Formula  System  Functional  Remark  Result
gallium zinc oxide (amorphous, 2 Ga per 1 Zn)  Zn atom (bonded to 4 O; to 5 O without the defect; 2.46 Å from the defect) at an O vacancy holding two H (charge +2; as one H on metal and a hydroxyl; the missing O was bonded to 2 Ga and 2 Zn; nearest metals Ga at 1.7 Å, Ga at 2.3 Å, Zn at 2.4 Å, Zn at 2.5 Å and Ga at 3.5 Å)  HSE06 on r2SCAN geometries  such values missed their lab check; a learned potential made the glass  ⁶⁷Zn quadrupole coupling C_Q (eQV_zz/h) 13.5 MHz
indium zinc oxide (amorphous, 1 In per 2 Zn)  Zn atom (bonded to 4 O at 1.97 to 2.08 Å), non-defective cell, melt-quench realization 4  LAK on r2SCAN geometries  such values missed their lab check; a learned potential made the glass  ⁶⁷Zn quadrupole coupling C_Q (eQV_zz/h) -18.5 MHz
indium zinc oxide (amorphous, 1 In per 1 Zn)  Zn atom (with a share of the trapped electrons; neighbours O at 1.98 and 1.98 Å; H at 1.67 Å; nearest metal In at 2.57 Å; 1.53 Å from the defect) at an O vacancy with one H 2.0 Å away (charge -1; as H on metal; the missing O was bonded to 3 In and 1 Zn; the metals nearest to the vacant site are Zn at 1.5 Å, In at 2.0 Å, In at 2.3 Å, In at 2.8 Å and In at 3.0 Å)  LAK on r2SCAN geometries  such values missed their lab check; a learned potential made the glass; it may ionize in a larger cell; metals trap two of the electrons, and in HSE06 such forms are almost never as stable as charge +1  ⁶⁷Zn quadrupole coupling C_Q (eQV_zz/h) -9.4 MHz; quadrupolar asymmetry parameter ηQ 0.51
amorphous indium gallium zinc oxide with an atomic ratio of In:Ga:Zn = 2:1:3  Zn atom (bonded to 4 O; 3.88 Å from the defect) at an O vacancy (charge +2; the missing O was bonded to 1 In, 1 Ga and 2 Zn; nearest metals Zn at 2.1 Å, Zn at 2.3 Å, In at 2.4 Å, Ga at 2.4 Å and Zn at 3.3 Å)  LAK on r2SCAN geometries  such values missed their lab check; a learned potential made the glass  ⁶⁷Zn quadrupole coupling C_Q (eQV_zz/h) -31.3 MHz
gallium zinc oxide (amorphous, 1 Ga per 5 Zn)  Zn atom (bonded to 4 O at 1.88 to 2.06 Å), non-defective cell, melt-quench realization 5  r2SCAN with semicore states  such values missed their lab check; a learned potential made the glass  ⁶⁷Zn quadrupole coupling C_Q (eQV_zz/h) 22.8 MHz
gallium zinc oxide (amorphous, 1 Ga per 1 Zn)  Zn atom (bonded to 4 O at 1.90 to 2.29 Å), non-defective cell, melt-quench realization 3  r2SCAN with semicore states  such values missed their lab check; a learned potential made the glass  ⁶⁷Zn quadrupole coupling C_Q (eQV_zz/h) 35.7 MHz
gallium zinc oxide (amorphous, 1 Ga per 2 Zn)  Zn atom (bonded to 4 O; 2.26 Å from the defect) at an O vacancy (charge +2; the missing O was bonded to 1 Ga and 3 Zn; nearest metals Ga at 1.8 Å, Zn at 2.2 Å, Zn at 2.3 Å, Zn at 2.3 Å and Zn at 3.1 Å)  HSE06 on r2SCAN geometries  such values missed their lab check; a learned potential made the glass  ⁶⁷Zn quadrupole coupling C_Q (eQV_zz/h) 45.3 MHz
indium zinc oxide (amorphous, 2 In per 1 Zn)  Zn atom (bonded to 4 O; 2.75 Å from the defect) at interstitial H (charge +1; as a hydroxyl; nearest metals In at 2.6 Å, In at 2.6 Å, In at 2.7 Å, Zn at 2.8 Å and Zn at 2.9 Å)  LAK on r2SCAN geometries  such values missed their lab check; a learned potential made the glass  ⁶⁷Zn quadrupole coupling C_Q (eQV_zz/h) 20.1 MHz
amorphous indium gallium zinc oxide with an atomic ratio of In:Ga:Zn = 1:1:4  Zn atom (bonded to 4 O; 3.76 Å from the defect) at an O vacancy (charge 0; the missing O was bonded to 2 In and 2 Zn; nearest metals In at 1.5 Å, Zn at 1.8 Å, Zn at 2.2 Å, Ga at 3.0 Å and In at 3.1 Å)  HSE06 on r2SCAN geometries  such values missed their lab check; a learned potential made the glass  ⁶⁷Zn quadrupole coupling C_Q (eQV_zz/h) 19.8 MHz
amorphous In-Zn oxide (In:Zn = 1:5)  Zn atom (bonded to 5 O at 2.00 to 2.10 Å), defect-free, quenched sample 5  LAK on r2SCAN geometries  such values missed their lab check; a learned potential made the glass  ⁶⁷Zn quadrupole coupling C_Q (eQV_zz/h) 7.2 MHz
amorphous indium gallium zinc oxide with an atomic ratio of In:Ga:Zn = 1:2:1  Zn atom (bonded to 4 O; 3.85 Å from the defect) at an O vacancy holding one H (charge +1; as H on metal; the missing O was bonded to 2 In and 1 Ga; nearest metals Ga at 1.9 Å, In at 2.3 Å, In at 2.3 Å, Zn at 3.0 Å and In at 3.7 Å)  HSE06 on r2SCAN geometries  such values missed their lab check; a learned potential made the glass  ⁶⁷Zn quadrupole coupling C_Q (eQV_zz/h) 18.7 MHz
amorphous In-Ga-Zn oxide (In:Ga:Zn = 1:3:6)  Zn atom (bonded to 4 O; 3.39 Å from the defect) at an O vacancy holding one H (charge +1; as H on metal; the missing O was bonded to 1 In, 1 Ga and 2 Zn; nearest metals Zn at 1.9 Å, Zn at 2.0 Å, Ga at 2.4 Å, In at 2.4 Å and Zn at 2.9 Å)  LAK on r2SCAN geometries  such values missed their lab check; a learned potential made the glass; the sign means little, as η is near 1  ⁶⁷Zn quadrupole coupling C_Q (eQV_zz/h) 12.2 MHz
amorphous indium gallium zinc oxide with an atomic ratio of In:Ga:Zn = 2:1:2  Zn atom (bonded to 4 O at 1.89 to 2.05 Å), non-defective cell, melt-quench realization 6  r2SCAN with semicore states  such values missed their lab check; a learned potential made the glass  ⁶⁷Zn quadrupole coupling C_Q (eQV_zz/h) -26.9 MHz
amorphous Ga-Zn oxide (Ga:Zn = 5:1)  Zn atom (bonded to 4 O at 1.93 to 2.09 Å), defect-free, quenched sample 7  LAK on r2SCAN geometries  such values missed their lab check; a learned potential made the glass  ⁶⁷Zn quadrupole coupling C_Q (eQV_zz/h) 23.6 MHz
amorphous indium gallium zinc oxide with an atomic ratio of In:Ga:Zn = 5:1:3  Zn atom (bonded to 4 O; 2.05 Å from the defect) at an O vacancy (charge +2; the missing O was bonded to 1 In, 1 Ga and 1 Zn; nearest metals Ga at 1.8 Å, Zn at 2.1 Å, In at 2.4 Å, Zn at 3.3 Å and In at 3.4 Å)  LAK on r2SCAN geometries  such values missed their lab check; a learned potential made the glass  ⁶⁷Zn quadrupole coupling C_Q (eQV_zz/h) 45.5 MHz
indium zinc oxide (amorphous, 1 In per 3 Zn)  Zn atom (bonded to 4 O; 2.87 Å from the defect) (the higher in coupling of 2 such) at an O vacancy (charge +2; the missing O was bonded to 2 In and 2 Zn; nearest metals In at 2.4 Å, In at 2.5 Å, Zn at 2.5 Å, Zn at 2.9 Å and Zn at 2.9 Å)  HSE06 on r2SCAN geometries  such values missed their lab check; a learned potential made the glass  ⁶⁷Zn quadrupole coupling C_Q (eQV_zz/h) 25.5 MHz